Simulation summary

formula & symmetry & system & theory & result \\
\hline
2H-WTe2 & - & two-dimensional structure, 2-layer stack & LDA & ionization potential 4.91 eV \\
(1 1 0)-oriented face-centered cubic Ti surface & - & 5.7 Å thick film & PBEsol & density of states within about 0.2 eV of the Fermi level 1.878 states/eV per atom \\
rhombohedral Sn2Si3C5 & R3m, #160 & substitutional gallium on the silicon site (GaSi) (site 2 of 3), 1/9 substitution & PBEsol & lattice constant a 3.282 Å; lattice constant c 40.72 Å; change in volume per atom 1.173 % \\
B2NP & P3m1 & (11-20) surface, 7.2 Å film & r2SCAN & computed band gap 1.23 eV \\